{"compound": "Mo(CH2CHCH2)Cp(CO)2 adsorbed on Mo(110) precovered with 9.1 CO per nm²", "system": "1.75 nm² cell", "method": "rev-vdW-DF2", "shortest bond from adsorbate Mo to surface Mo [Å]": 2.84, "shortest interfacial C–Mo bond, adsorbate C to surface Mo [Å]": 2.14, "shortest interfacial H–Mo bond, adsorbate H to surface Mo [Å]": 2.00, "shortest interfacial O–Mo bond, adsorbate O to surface Mo [Å]": 2.11, "maximum Mo-C bond length within the adsorbate [Å]": 2.48, "maximum C-H bond length within the adsorbate [Å]": 1.17}